| compound | symmetry | functional | result |
|---|---|---|---|
| Ge4 Se1 Sn1 Te4 | Cm | SCAN | calculated smallest direct gap 0.634 eV |
| Ge2SiN4 | Pm | DFT (LDA) | volume 12 Å³/atom |